Computed values

Compound & Space group & Case & Functional & Remark & Result \\
\hline
NH$_{2}$/NH-terminated β-Si$_{3}$N$_{4}$(0001) with 6.0 NH$_{2}$ nm⁻² and 6.0 NH nm⁻² & - & N atom (in Cl4H5HfN3Ta; bonded to 2 H and Hf; accepting an H bond from N) of the adsorbed product of the step Hf-N-H* + TaCl5 → Hf-N-TaCl4* + HCl (earlier: HfCl4 binds at N-H and loses Cl as HCl, then NH3 replaces the grafted group's Cl with NH2, releasing HCl (three times)), coverage 0.67 × 10¹⁴ cm⁻² & PBEsol ΔSCF on r2SCAN+rVV10 geometries & not checked against measurements; the product may have lower forms & N 1s core-level shift with respect to N bound to 3 H atoms in gaseous NH$_{3}$ -4.47 eV \\
gallium(III) nitride (GaN) & - & (Al$_{\mathrm{Ga}}$–O$_{\mathrm{N}}$) defect complex, charge +1, atom: N with 1 Al at 1.87 Å and 3 Ga at 1.96 to 1.97 Å, 1.9 Å from the defect & r2SCAN ΔSCF & such values missed their lab check & binding-energy shift of the N 1s photoemission peak from its position in the defect-free material 0.34 eV; initial-state term of ΔE$_{B}$(N 1s) (defective minus perfect crystal) 0.21 eV; final-state relaxation contribution to the N 1s BE shift from the perfect-lattice value 0.13 eV \\
(101) face of alpha-cristobalite SiO$_{2}$ carrying 4.9 hydroxyls per square nanometre as single silanols & - & N atom (in C9H23HfN3; bonded to 2 C and Hf) of the adsorbed product of the step O-Hf(NEtMe)3* + H → O-Hf(NEtMe)2(NMeCHMe)* + H2 (earlier: Hf(NEtMe)4 binds at O-H and loses NEtMe as HNEtMe), coverage 0.61 × 10¹⁴ cm⁻² & r2SCAN ΔSCF on r2SCAN+rVV10 geometries & not checked against measurements; the product may have lower forms & nitrogen 1s core-level shift (CLS) from the N site with 2 C and one Hf as nearest neighbours in an isolated Hf(NEtMe)4 molecule -0.12 eV; initial-state N 1s CLS (ref. N bound to 2 C and Hf in TEMAH gas) 0.43 eV; N 1s core-level shift (final-state part only) vs. N bonded to 2 C and Hf in gas-phase tetrakis(ethylmethylamino)hafnium -0.55 eV \\
silicon (Si) & - & (Ge$_{\mathrm{Si}}$–N$_{\mathrm{i}}$) defect complex, charge -1, atom: N with 2 Si at 1.64 Å, part of the defect & HSE06 ΔSCF on r2SCAN geometries & such values missed their lab check; one k-point can split like atoms by about 0.3 eV & ΔE$_{B}$(N 1s) relative to N_Si (q = -1) -2.52 eV \\
hydroxylated monoclinic HfO$_{2}$ ($\bar{1}$11) facet with 2.3 terminal OH and 2.3 μ-OH groups per nm² & - & N atom (in C2H7HfNO; bonded to 2 C and Hf, and to Hf of the surface) of the adsorbed product of the step (O)2Hf(NMe2)2* + H2O → (O)2Hf(NMe2)(OH)* + HNMe2 (earlier: Hf(NMe2)4 binds at O-H and loses NMe2 as HNMe2, then the grafted group loses NMe2 as HNMe2 to another O-H), coverage 0.76 × 10¹⁴ cm⁻² & r2SCAN ΔSCF on r2SCAN+rVV10 geometries & not checked against measurements; the product may have lower forms & N 1s CLS vs. the N site with one Hf and 2 C as bonded neighbours in gas-phase TDMAHf 0.27 eV; initial-state contribution to the N 1s core-level shift relative to N bonded to 2 C and Hf in gas-phase Hf(NMe2)4 1.28 eV; final-state relaxation part of the N 1s chemical shift relative to N bonded to 2 C and one Hf in an isolated Hf(NMe2)4 molecule -1.01 eV \\
SiO$_{2}$-covered Si$_{3}$N$_{4}$ & - & N atom (bonded to 3 Si at 1.67 to 1.84 Å; 1.8 Å from the defect's centre; 1.8 Å into the amorphous Si3N4 from the interface) at a Si dangling bond (backed by two N and one O) (charge 0; spin moment 1 μB; 0.7 Å into the amorphous Si3N4 from the interface) in a stack & HSE06 ΔSCF & atoms' shifts narrowly missed their lab check; one small model of the interface; the mean of any spin-split line & defect-induced shift in the N 1s binding energy of the same atom -0.04 eV \\
pristine C54 TiSi$_{2}$(001) & - & N atom (bonded to 3 Si) of intact adsorbed trisilylamine, coverage 0.64 × 10¹⁴ cm⁻² & r2SCAN ΔSCF on r2SCAN+rVV10 geometries & not checked against measurements; the thin slab distorts; the surface is metastable, as it has a lower form; at best metastable, as a reacted form is lower; a bond of the surface opens & N 1s CLS relative to N coordinated to 3 Si in an isolated SiH$_{3}$(NSi$_{2}$H$_{6}$) molecule, with the pre-adsorption surface work function added -2.17 eV; initial-state N 1s binding energy shift (vs. N bound to 3 Si in gaseous SiH$_{3}$(NSi$_{2}$H$_{6}$), work function of the adsorbate-free surface added) 0.10 eV; screening contribution to the N 1s binding energy shift with respect to N bound to 3 Si in gaseous SiH$_{3}$(NSi$_{2}$H$_{6}$), with the work function of the adsorbate-free surface added -2.27 eV \\
Ru(0001) with one hcp-bound O atom per four top-layer Ru atoms (2×2 periodicity) & - & N atom (in N2; bonded to N, and to Ru of the surface) of reacted N2O (split into N2 (on Ru) and O (on Ru)), coverage 0.99 × 10¹⁴ cm⁻² & PBEsol ΔSCF on r2SCAN+rVV10 geometries & not checked against measurements; other products may be lower & core-level N 1s binding-energy shift (relative to N bonded to N and O in gaseous N2O, after adding the adsorbate-free surface's work function) -6.80 eV \\
Al$_{0.25}$Ga$_{0.75}$N/Si$_{3}$N$_{4}$ heterostructure formed on the polar surfaces of Al$_{0.25}$Ga$_{0.75}$N & - & N atom (bonded to 1 Si at 1.84 Å, 1 Al at 1.91 Å and 2 Ga at 1.98 to 2.06 Å; 5.1 Å from the defect's centre; 0.7 Å into the Al0.25Ga0.75N from the interface at the N face (000-1) of Al0.25Ga0.75N) at an N vacancy (charge +3; 1.8 Å into the amorphous Si3N4 from the interface at the N face (000-1) of Al0.25Ga0.75N) in a stack & PBEsol ΔSCF on HSE06 geometries & atoms' shifts narrowly missed their lab check; one small model of the interface & N 1s binding energy minus its average over interior sites of the Al$_{0.25}$Ga$_{0.75}$N without the defect 1.42 eV; N 1s initial-state shift with respect to the average binding energy in the interior of the Al$_{0.25}$Ga$_{0.75}$N without the defect 1.40 eV; N 1s core-level shift due to final-state screening, measured from the interior average of the Al$_{0.25}$Ga$_{0.75}$N with the defect absent 0.02 eV \\
wurtzite AlN & P63mc & Cd on Al's site, charge -1, atom: N with 3 Al at 1.83 to 1.84 Å and 1 Cd at 2.17 Å, 2.2 Å from the defect & HSE06 ΔSCF on r2SCAN geometries & such values missed their lab check & binding-energy shift of the N 1s photoemission peak from its position in the defect-free material -1.18 eV \\
Si3N4 on the polar faces of GaN & - & N atom (bonded to 3 Si at 1.63 to 1.80 Å; 3.8 Å from the defect's centre; 4.1 Å into the amorphous Si3N4 from the interface at the Ga face (0001) of GaN) at an N vacancy (charge -1; 5.5 Å into the amorphous Si3N4 from the interface at the Ga face (0001) of GaN) in a stack & PBEsol ΔSCF on HSE06 geometries & atoms' shifts narrowly missed their lab check; one small model of the interface; includes a wider rearrangement of the stack; atoms move off their sites; a bond of the stack has broken; includes this model's interface dipole & N 1s binding energy minus its average over interior sites of the GaN without the defect -1.09 eV; N 1s initial-state shift with respect to the average binding energy in the interior of the GaN without the defect -2.01 eV; N 1s core-level shift due to final-state screening, measured from the interior average of the GaN with the defect absent 0.92 eV \\
Si$_{3}$N$_{4}$ film on the Si(001) substrate & - & N atom (bonded to 3 Si at 1.74 to 1.76 Å; 5.9 Å from the defect's centre; 0.8 Å into the amorphous Si3N4 from the interface) at a Si vacancy with added 2 H (charge 0; 4.3 Å into the Si from the interface) in a stack & HSE06 ΔSCF & atoms' shifts narrowly missed their lab check; one small model of the interface & N 1s core-level shift with respect to the mean binding energy in the interior of a-Si$_{3}$N$_{4}$ without the defect -0.21 eV \\
p(2×1)-O/Mo(110) (0.5 ML, threefold hollow) & - & N atom (bonded to 2 C and Sn, and to Mo of the surface; one of 2 alike) of intact adsorbed Sn(NMe2)4, coverage 0.89 × 10¹⁴ cm⁻² & PBEsol ΔSCF on r2SCAN+rVV10 geometries & not checked against measurements & N 1s binding energy shift with respect to N bound to 2 C and one Sn in gas-phase TDMASn after adding the work function of the adsorbate-free surface 0.21 eV \\
clean Ir(111) & - & N atom (in C6H18N3Si; bonded to 2 C and Si) of reacted SiH(NMe2)3 (split into C6H18N3Si (on Ir) and H (on Ir)), coverage 0.98 × 10¹⁴ cm⁻² & RPBE ΔSCF on r2SCAN+rVV10 geometries & not checked against measurements; other products may be lower; the hole is probably overscreened in this small cell & N 1s CLS (ref.: N bonded to 2 C and Si in SiH(NMe2)3 gas, WF of adsorbate-free surface added) 0.17 eV \\
clean Rh(111) & - & N atom (bonded to 2 C and Hf, and to Rh of the surface; one of 3 alike) of intact adsorbed Hf(NMe2)4, coverage 1.01 × 10¹⁴ cm⁻² & PBEsol ΔSCF on r2SCAN+rVV10 geometries & not checked against measurements & N 1s core-level shift relative to N bonded to 2 C and Hf in gas-phase Hf(NMe2)4 (adsorbate-free surface's work function added) 0.85 eV \\
clean Ge(100)-p(2×2) surface with asymmetric dimers & - & N atom (in C3H8N; bonded to 2 C, and to Ge of the surface) of the adsorbed product of the step Hf(NEtMe)4 → Hf(NEtMe)3* + NEtMe*, coverage 0.78 × 10¹⁴ cm⁻² & PBEsol ΔSCF on r2SCAN+rVV10 geometries & not checked against measurements; the product may have lower forms & nitrogen 1s core-level shift (CLS) from the N site with 2 C and one Hf as nearest neighbours in an isolated Hf(NEtMe)4 molecule -0.39 eV \\